{"formula": "CaCd2As2", "sg": "P-3m1", "case": "holes", "xc": "HSE06 with spin–orbit coupling", "maximum PF/τ at 300 K [×10¹⁰ W/(m K² s)]": 6.0, "maximum PF/τ at 600 K [×10¹⁰ W/(m K² s)]": 19, "maximum PF/τ at 900 K [×10¹⁰ W/(m K² s)]": 37}
{"formula": "BeCN2", "sg": "I-42d, No. 122", "case": "holes", "xc": "r2SCAN with spin–orbit coupling", "maximum PF/τ at 300 K [×10¹⁰ W/(m K² s)]": 21, "maximum PF/τ at 600 K [×10¹⁰ W/(m K² s)]": 46, "maximum PF/τ at 900 K [×10¹⁰ W/(m K² s)]": 62}